DFT results

Task: estimate the r2SCAN+rVV10 result for the reaction Hf* + 4 Cl* + 4 Htfac(g) → Hf vacancy + Hf(tfac)4(g) + 4 HCl(g) (tfac = trifluoroacetylacetonate) at a top Hf atom (originally bonded to 4 O and 3 Cl) on m-HfO₂(-111) chlorinated to 9.2 Cl per nm² (1.31 nm² supercell) (remark: this method missed its lab check on which materials etch; includes the strain of a crowded layer; may include a rearrangement of the surface).
Answer: ΔE_rxn per atom removed (overall reaction) 0.40 eV

Q: What does r2SCAN meta-GGA give for interstitial I in TiAlN2 (I41/amd) (most stable site, I takes a site of N and pushes that atom out, I next to 3 Al and 3 Ti and 11 N, host N displaced off the lattice sites)?
A: The shortest I-Al interatomic distance is 2.38 Å, the shortest I-Ti interatomic distance is 2.42 Å, the shortest I-N interatomic distance is 2.84 Å and the distance from I to the nearest ideal N lattice site (vacant) is 0.12 Å.

Q: What does r2SCAN meta-GGA give for an O atom (bonded to 2 In and 1 Ga; to 2 In and 2 Ga without the defect; 3.47 Å from the defect) at an O vacancy (charge +2; the missing O was bonded to 1 In, 2 Ga and 1 Zn; nearest metals In at 2.3 Å, Zn at 2.4 Å, Ga at 2.6 Å, Ga at 2.7 Å and Ga at 3.1 Å) in amorphous In-Ga-Zn oxide (In:Ga:Zn = 3:2:1) (remark: such values missed their lab check; a learned potential made the glass)?
A: The ¹⁷O C_Q is 4.28 MHz and the quadrupolar asymmetry is 0.81.

Q: What does r2SCAN meta-GGA give for an In atom (bonded to 5 O; 2.80 Å from the defect) at an O vacancy with one H 3.6 Å away (charge -1; as H on metal; the missing O was bonded to 2 In and 1 Ga; the metals nearest to the vacant site are Zn at 1.5 Å, In at 1.9 Å, Zn at 2.1 Å, Zn at 2.6 Å and Ga at 3.0 Å) in amorphous InGaZnO4 (cooled at 270 K/ps) (remark: not checked against measurements; a learned potential made the glass; metals trap two of the electrons, and in HSE06 such forms are almost never as stable as charge +1; includes a lasting rearrangement of the glass; without the cell's charged background, about 0.2 eV higher per unit of positive charge; with the core hole its sign may differ)?
A: The initial-state In 1s core-level shift (CLS) from the mean In binding energy in the defect-free film is 0.15 eV and the ΔEB(In 1s, initial state) with respect to the same site in the defect-free cell is 0.17 eV.

Task: estimate the ωB97M-V/SMD//B3LYP-D4 result for the aqueous cleavage of the Zr-O bond of ZrF3-OSi(OH)3 (a cluster model of a silicate of Zr) by H3PO4 (3 further explicit waters, etchant at 1 mol/L, a path on which the metal first binds the new group) (remark: this method missed its lab check; includes the metal's uptake of water; the metal may hold too few waters; forms with a further bridge, which can be much lower, were left out).
Answer: ΔGPC relative to isolated reactants (T = 25 °C) -82.7 kJ/mol

Q: What does RPBE//rev-vdW-DF2 give for dissociation of adsorbed AlHCl into AlH* and Cl* on Al-terminated Ni₂Al₃(10-11) (remark: this method puts whole depositions too far uphill)?
A: The ΔE of reaction with adsorbates at infinite separation is -0.19 eV.

Task: estimate the DFT (PBEsol) result for cluster of 4 Re atoms on Cu(100) (most stable cluster geometry obtained, surface reaction not included) (remark: the same calculation in r2SCAN+rVV10 missed its lab check).
Answer: binding energy per atom relative to isolated adatoms (positive = bound) 2.59 eV, adatom detachment energy (one atom, final state an isolated adatom) 4.75 eV, E/atom above the bulk metal 2.24 eV, energy released per atom on forming the adsorbed cluster from free gas-phase atoms (positive if exothermic) 6.55 eV and reaction energy for dissociation into adsorbed fragments of 2 and 2 atoms 4.06 eV

Q: What does LAK ΔSCF on r2SCAN geometries give for a Ga atom (with a share of the trapped electrons; neighbours O at 1.82, 1.96 and 2.01 Å; nearest metal In at 2.64 Å; 1.63 Å from the defect) at an O vacancy (charge 0; the missing O was bonded to 2 In and 1 Ga; nearest metals Ga at 1.6 Å, In at 1.7 Å, In at 2.7 Å, In at 2.9 Å and Ga at 3.4 Å) in amorphous In-Ga-O with In:Ga = 1:2 (remark: not checked against measurements; a learned potential made the glass)?
A: The Ga 2p BE shift vs. mean Ga BE of the defect-free film is -0.47 eV.

Task: estimate the HISS + transition-state theory with a kT/h prefactor result for a regular Si-O bond near the interface of orthorhombic Hf0.5Zr0.5O2(100) on amorphous SiO2 (0.6 Å into the amorphous SiO2 from interface 1, total charge 0, reaction: among the atoms of Si-O + NH3, a step that breaks Hf-O, Hf-O and N-H and forms Hf-O and O-H) (remark: one path at one site in one model; a more direct path may be much lower; not checked against measurements).
Answer: log10 of the zero-point-energy-corrected forward reaction frequency in Hz (s⁻¹) at 125 °C -21.3, log10 of the zero-point-energy-corrected forward reaction frequency in Hz (s⁻¹) at 400 °C -7.1, log10 kr (s⁻¹, ZPE-corrected, T = 125 °C) 9.9 and log10 kr (s⁻¹, ZPE-corrected, T = 400 °C) 11.3

Q: What does HSE06 hybrid DFT give for Li at the Al position complexed with Zn at the Al position in wurtzite AlN (charge 0, spin 3/2, about Cs symmetry, nucleus: Al with 4 N at 1.87 to 1.89 Å, 1.89 Å from the atom with the most spin, mean of 2 alike, the lower in isotropic coupling's size of 2 such) (remark: the isotropic part lacks core polarization)?
A: The ²⁷Al isotropic hyperfine coupling constant is -8.85 MHz and the axial part b of the aluminum-27 hyperfine interaction (A∥ = A_iso + 2b) is 0.36 MHz.

Q: What does B3LYP-D4/C-PCM give for the transition state in the aqueous cleavage of the Si-O bond of Si(C2H5)(CH3)2-OSiH3 (a cluster model of a silylated oxide or low-k film) by water (helped by H3PO4) (3 further explicit waters, etchant at 1 mol/L, direct path with no adduct; at this point: Si-O forms, Si-O breaks and 2 H transfers)?
A: The internuclear distance of the scissile Si–O bond to the leaving group is 2.292 Å, the imaginary frequency magnitude is 73 cm^-1, the forming Si–O bond distance is 1.906 Å and the ∠(incoming group···central atom–leaving group) is 177 °.

Q: What does DFT (PBEsol) give for one adsorbed Al atom at a B-type step (triangular microfacet) of Al(111) with an alternating Al–Cu step edge (remark: the same calculation in r2SCAN+rVV10 missed its lab check on barriers; the added element's arrangement is assumed)?
A: The terrace hopping barrier, upper terrace is 0.152 eV, the activation energy for adatom hopping along the foot of the step is 0.467 eV, the hopping barrier for interlayer transport down the step, measured from the upper-edge site is 0.244 eV, the ES barrier for descent by hopping, E_saddle(step) − E_saddle(terrace) is 0.125 eV, the Ea for step descent by exchange (initial state at the upper step edge) is 0.244 eV and the Schwoebel barrier for exchange at the step edge (descent saddle less terrace saddle) is 0.125 eV.

Q: What does r2SCAN meta-GGA give for interstitial H near the interface of pseudomorphic Ge on Si(001) (0.0 Å into the Si from interface 1, bonded to 1 Ge + 1 Si at charge +1, bonded to 1 Si at charge -1, Fermi level at the VBM of Ge, against H2 molecules) (remark: one site in one model; not checked against measurements)?
A: The E^f (q = +1) is 1.93 eV, the E^f (q = 0) is 1.91 eV and the E^f (q = -1) is 1.38 eV.

Q: What does B2GP-PLYP-D3(BJ)//ωB97X-D3(BJ) give for the gas-phase dissociative electron attachment e⁻ + AsH(NEt2)2 → AsH(NEt2)⁻ + NEt2 (remark: not checked against measurements)?
A: The 0 K thermochemical limit for the reaction is 1.36 eV.

Q: What does r2SCAN meta-GGA give for W-site In in amorphous Ni₅₅W₄₅ (site-averaged) (remark: not checked against measurements; a learned potential made the glass; only 1 site gave a value)?
A: The substitution energy relative to bulk In and bulk W is 0.82 eV.

Task: estimate the DFT-LDA result for Mg- and Ta-codoped o-HfO₂ (Pca2₁), Mg at 3.12% and Ta at 6.25% of the cation sublattice (unstressed, one Hf₂₉Ta₂MgO₆₄ special quasi-random structure, single-domain, long axis labelled 1, positive 3 along the polarization relative to the fluorite parent phase) (remark: not checked against measurements).
Answer: e33 -1.47 C m⁻², e31 -1.37 C m⁻², e32 -1.37 C m⁻², e15 -0.18 C m⁻² and e24 0.70 C m⁻²